Calculations on the gas-phase formation of Nb(HCOO)I4 and HI from NbI5 and HCOOH by protonolysis with ωB97X-D3(BJ) yield a distance between the newly bonded Nb and O atoms in the first product of 2.15 angstrom, a first-product Mayer bond order for the newly created Nb–O bond of 1.11, a Hirshfeld atomic charge of niobium in product 1 of 0.58 e, a length of the newly formed H–I bond in the second product of 1.61 angstrom and a Mayer bond index for the H-I bond formed in the second product of 0.99.
With r2SCAN+rVV10, we obtain for the polar Pca2₁ phase of ZrO2 with 6.25 cat.% Cd and compensating vacancies on 3.12% of O sites (stress-free, one quasi-random Zr30Cd2O62 cell, uniform polarization reversal through the tetragonal structure) a mean anion displacement relative to the cations of 0.498 angstrom and an effective charge per anion over the polarisation reversal path of -1.97 e.
With transition-state theory on rev-vdW-DF2//r2SCAN+rVV10, we obtain for the reaction SiMe3(NMe2) → SiMe3* + NMe2* (SiMe3(NMe2) = (dimethylamino)trimethylsilane) on clean (111) face of CoSi2 exposing a Si-Co-Si triple layer (1.10 nm² cell, gas at 10 Pa) (remark: this method missed its lab check on sticking probabilities; with estimated vibrations) a log10 of the first-order rate constant for reaction of the adsorbed species, in s⁻¹, at 250 °C of 3.5.
Calculations on a free-standing α-PbO2-type (Pbcn) SnO2(100) slab with 4 cation layers (indexed on a 4.7 × 5.7 × 5.2 Å cell, bare) with r2SCAN+rVV10 (remark: the same calculation in HSE06 missed its lab check; the k-mesh can miss a band edge) yield a bulk-referenced ionization potential (average of the two surfaces) of 8.95 eV.
Calculations on gaseous Al(NMe2)2(OiPr) with PBE0-D3(BJ) yield a r(Al-N) between the central atom and the ligand of 1.775 angstrom, a r(Al-O) between the central atom and the ligand of 1.690 angstrom, an IAO atomic charge at the Al center of 1.27 e and a QTAIM charge on the central Al of 2.46 e.
With rev-vdW-DF2, we obtain for a single Ti adatom on uncoated InP(110) (including any reaction with the surface) (remark: the same calculation in r2SCAN+rVV10 missed its lab check; it reacts with the surface, and a lower structure may well be missing) a −E_ads, relative to the free atom (positive for stable adsorption) of 4.79 eV.
With LDA, we obtain for a rutile cell of 8 TiO2 formula units in which 1 Al and 1 Ta occupy Ti sites (lowest arrangement found, (110) film at 0% biaxial strain, space group Cm) (remark: not checked against measurements; for one orientation of the dopants) a total-energy difference (strained minus stress-free cell) of 0.0 meV per formula unit and a ½(σ11 + σ22) in the film plane (positive when tensile) of 0.0 GPa.
With HSE06 ΔSCF on r2SCAN+rVV10 geometries, we obtain for an N atom (in C3H10HfNO2; bonded to 2 C and Hf) of the adsorbed product of the step O-Hf(NEtMe)2(OH)* + H2O → O-Hf(NEtMe)(OH)2* + HNEtMe (earlier: Hf(NEtMe)4 binds at O-H and loses NEtMe as HNEtMe, then H2O replaces the grafted group's NEtMe with OH, releasing HNEtMe) on α-cristobalite SiO2(101) surface with 4.9 single silanol groups per nm² (coverage 0.61 per nm²) (remark: not checked against measurements; the product may have lower forms) a N 1s binding energy shift vs. N bound to 2 C and Hf in gaseous TEMAH of 0.64 eV.
With ωB97X-D3(BJ), we obtain for the transition state for the gas-phase abstraction reaction Hf(CH3O)4 + H → Hf(CH3O)3(HCHO) + H2 (doublet path) a C···H separation in the bond undergoing cleavage of 1.31 angstrom, a MBO of the breaking C–H bond of 0.56, a forming H–H bond length of 1.00 angstrom and a Mayer bond order of the forming H-H bond of 0.43.
Calculations on brookite TiO2 with 1 Al for Ti and 1 Sb for Ti in 8 formula units (lowest arrangement found, stress-free) with LDA (remark: the same calculation in r2SCAN+rVV10 missed its lab check; these methods wrongly put other TiO2 phases below rutile; the brookite cell's phonons weren't tested) yield an energy relative to rutile of 16.6 meV per formula unit.
Calculations on Cl on O's site in amorphous Ga-Zn oxide (Ga:Zn = 1:5) (at an O site originally bonded to Ga at 1.82 Å, Zn at 1.94 Å, Zn at 2.07 Å, Zn at 2.11 Å) with r²SCAN (remark: a learned potential made the glass; not checked against measurements; one site in one model; the ion has left its site, so it's more like an interstitial near a neutral vacancy) yield an E_CBM - E(+1/-1) of -0.19 eV.
Calculations on the reaction Si(GeH3)2(SiH3)-H + F⁻ (Si-H cleavage, aqueous, SiGe cluster model) (3 further explicit waters, etchant at 1 mol/L, associative path) with ωB97M-V/SMD//B3LYP-D4 (remark: this method missed its lab check) yield a ΔG of the reactant complex vs. separated reactants (25 °C) of 36.0 kJ mol⁻¹, a ΔG‡(TS1) vs. separated reactants (Si–F formation, 25 °C) of 55.1 kJ mol⁻¹, a G_rel of the intermediate (adduct, 25 °C, separated reactants as reference) of 50.0 kJ mol⁻¹, a G_rel of the second TS (Si–H bond rupture with H transfer, 25 °C, zero at the isolated reactants) of 130.0 kJ mol⁻¹ and a Gibbs energy ΔG of the post-reactive complex relative to the reactants at infinite separation (25 °C) of -6.5 kJ mol⁻¹.
With transition-state theory with Eckart tunneling on ωB97M-V//ωB97X-D3(BJ), we obtain for SiH3N(CH3)2 + OH → SiH2N(CH3)2 + H2O (abstraction, gas phase) (remark: overstated, as the saddle lies below the reactants) a log₁₀ of the rate coefficient in cm³ molecule⁻¹ s⁻¹ at 100 °C in the high-pressure limit of -12.0, a log₁₀ of the rate coefficient in cm³ molecule⁻¹ s⁻¹ at 200 °C in the high-pressure limit of -12.1, a log₁₀ of the rate coefficient in cm³ molecule⁻¹ s⁻¹ at 300 °C in the high-pressure limit of -12.1 and a log₁₀ of the rate coefficient in cm³ molecule⁻¹ s⁻¹ at 400 °C in the high-pressure limit of -12.1.
With r²SCAN, we obtain for an O atom (bonded to 3 In and 1 Ga; 3.17 Å from the defect) at interstitial H (charge +1; as a hydroxyl; nearest metals In at 2.7 Å, In at 2.8 Å, In at 2.8 Å, In at 3.0 Å and In at 3.0 Å) in amorphous In-Ga-O with In:Ga = 3:1 (remark: not checked against measurements; a learned potential made the glass; includes a lasting rearrangement of the glass; without the cell's charged background, about 0.2 eV higher per unit of positive charge; with the core hole its sign may differ) an O 1s XPS binding energy shift (initial-state approximation) referenced to the mean of all O sites in the defect-free film of -0.06 eV and an O 1s BE shift (initial state only, same atom, defective minus pristine) of 0.18 eV.
With optB88-vdW//r2SCAN+rVV10, we obtain for the reaction [C2H5O]* + Mo(PhEt)2 → [C2H5O]Mo(PhEt)* + PhEt (Mo(PhEt)2 = bis(ethylbenzene)molybdenum) at a full inhibitor layer of ethanol (bound by EtOH → C2H5O* + ½ H2; 5.9 per nm²) on clean Mo(110) (1.54 nm² cell) (remark: not checked against measurements; from a constrained structure, not a true saddle) a transition-state energy relative to the separated reactants of 3.47 eV and an Ea from the adsorbed state of 4.12 eV.
With scalar-relativistic ωB97M-V, we obtain for an isolated Ga⁰–Ir⁰ atom pair (lowest electronic state found, head-on collision, by centre-of-mass energy) (remark: not checked against measurements; lacks spin-orbit coupling, which matters here) a distance of closest approach r0 at E = 1 eV of 1.798 angstrom, a distance of closest approach r0 at E = 3 eV of 1.724 angstrom, a distance of closest approach r0 at E = 10 eV of 1.575 angstrom, a distance of closest approach r0 at E = 30 eV of 1.376 angstrom and a distance of closest approach r0 at E = 100 eV of 1.122 angstrom.
Calculations on PH3 adsorbed on hydroxylated β-Ga2O3(010) with 5.8 terminal OH and 5.8 bridging OH per nm² (coverage 0.73 per nm², intact) with r2SCAN+rVV10 yield an energy cost of deforming the surface to its adsorbed geometry of 0.14 eV, an adsorbate deformation energy of 0.03 eV, an interaction energy (E_int) of the distorted fragments, adsorbate and surface of -0.64 eV, a non-local van der Waals contribution to the adsorption energy of -0.21 eV, a change in vibrational zero-point energy (ZPE) due to adsorption of 0.07 eV and a maximum adsorbate vibrational wavenumber (harmonic approximation) of 2451 cm^-1.
Calculations on ZrAl (Cmcm) (stoichiometric crystal) with r2SCAN + transition-state theory with r2SCAN vibrations (remark: this method missed its lab check on diffusion in compounds; a lower path may exist) yield an activation energy for net-transport (non-tracer) diffusion of Zr along the c axis at 300 °C of 4.16 eV, a log10 D_Zr (cm²/s) at 100 °C, ∥ c, net transport, not tracer of -57.5, a log10 D_Zr (cm²/s) at 300 °C, ∥ c, net transport, not tracer of -37.9, a log10 D_Zr (cm²/s) at 400 °C, ∥ c, net transport, not tracer of -32.5, a frequency factor D0 for net transport of zirconium along c, as distinct from tracer diffusion of 0.04 cm²/s and an activation volume of the non-tracer, net-transport diffusivity of Zr in the [001] direction of 0.56 atomic volumes.
Calculations on a C atom (in C10H14InO4; bonded to O and 2 C; one of 4 alike) of the adsorbed product of the step O-H* + In(acac)3 → O-In(acac)2* + Hacac on amorphous InGaZnO4 with 6.9 OH per nm² (coverage 0.86 per nm²) with HSE06 ΔSCF on r2SCAN+rVV10 geometries (remark: its lab check passed, but had no case like this; one small patch, and a learned potential made the glass; the surface is metastable, as it has a lower form; the product may have lower forms; less sure, as electrons probably drifted into a level that the hole pulls down) yield a C 1s BE (vs. E_vac of the adsorbate-free surface, one-point calibration to experiment) of 292.27 eV.
Calculations on the band of the rock of SiH2 bonded to C and Ge (mixed with the rock of CH3 bonded to Si; one mode per cell) at the reacting site after the step SiH3CH3(g) → SiH2CH3* + H* (at the two atoms of one dimer (bare Ge and bare Ge)) on Si(001)-(2×1) surface terminated with hydrogen except at the reaction site (2.4 nm² cell) with GGA-PBEsol (remark: not checked against measurements; the product may have lower forms; rough, from few k-points) yield a per-cell infrared absorption intensity summed over x and y in the surface plane of 0.0 km/mol.
With r²SCAN, we obtain for a Co_Ge center in zinc-blende GeSi (ordered model, charge -1) (remark: rough, as its electronic state depends on the k-points; rough, as its distortion may be an artifact of one k-point) a distance of the cobalt atom from its nominal lattice position of 0.24 angstrom.
With PBE0-D3(BJ)//ωB97X-D3(BJ), we obtain for the gas-phase oxidative addition IrCp(CO) + SiH2Cl2 → IrH(SiHCl2)Cp(CO) (remark: the same calculation in ωB97M-V missed its lab check on transition metals' reaction enthalpies; strong spin-orbit coupling is left out) a heat of reaction ΔH at 298 K of -325.5 kJ mol⁻¹.
With r2SCAN+rVV10, we obtain for a shorted capacitor of wurtzite Al0.67Sc0.33N (0001) between Pt(111) electrodes (8 cation planes thick, ordered alloy with zigzag chains of the rarer cation, fcc Pt strained to fit the film, abrupt single-domain model, with 1/3 N removed and 1/3 O added for each outermost cation at its top interface, polarized away from the top interface, planes counted from the interface that the polarization points away from) (remark: not checked against measurements) a mean QTAIM charge of the cations in cation plane 1 of 2.25 e, a mean QTAIM charge of the cations in cation plane 2 of 2.23 e, a mean QTAIM charge of the cations in cation plane 3 of 2.22 e, a mean QTAIM charge of the cations in cation plane 4 of 2.23 e, a mean QTAIM charge of the cations in cation plane 5 of 2.23 e and a mean QTAIM charge of the cations in cation plane 6 of 2.23 e.
Calculations on Li and Y co-doped wurtzite ZnO (4.17% and 4.17% of cation sites, respectively) (stress-free, one quasi-random Zn44Li2Y2O48 cell) with r²SCAN (remark: not checked against measurements) yield an a lattice parameter of 3.259 angstrom and a lattice parameter c of 5.201 angstrom.